{"formula": "ordered CGe0.5Si4.5", "sg": "P3m1, trigonal", "xc": "GFN1-xTB (tight binding)", "bulk elastic modulus [GPa]": 93}